Formula  Space group  System  Method  Remark  Result
HfTi6In  P-6m2, No. 187  -  LDA+SOC  -  density of electronic states g(E) within roughly 0.4 eV on either side of the Fermi level 1.313 states/eV per atom
BaAg2SbAs  I4mm  3 + 3 superlattice  TM  -  density of electronic states g(E) within roughly 0.4 eV on either side of the Fermi level 0.354 states/eV per atom
AgHgAlGaO4  P3m1, No. 156  superlattice, 1/1 stacking  WC  -  density of electronic states g(E) within roughly 0.4 eV on either side of the Fermi level 0.295 states/eV per atom
MoP2  Cmc21, No. 36  -  HSE06  -  density of electronic states g(E) within roughly 0.4 eV on either side of the Fermi level 0.122 states/eV per atom
Mo3MnIn2C2  P3m1  -  HLE17  -  density of electronic states g(E) within roughly 0.4 eV on either side of the Fermi level 0.603 states/eV per atom; near-E_F spin polarization -7.62 %; maximum spin magnetic moment on a single atom 3.138 μ_B
MgAlB4  P6/mmm  2 + 2 superlattice  PBEsol  -  density of electronic states g(E) within roughly 0.4 eV on either side of the Fermi level 0.110 states/eV per atom
Pd2NiPtSi2  P21/m, No. 11  superlattice, 4/4 stacking  r2SCAN+rVV10  doubtful: the k-mesh, or the interpolation on it, may be too coarse  density of electronic states g(E) within roughly 0.4 eV on either side of the Fermi level 0.208 states/eV per atom
PbCu2O3  Pmmn  -  LDA  -  density of electronic states g(E) within roughly 0.4 eV on either side of the Fermi level 0.344 states/eV per atom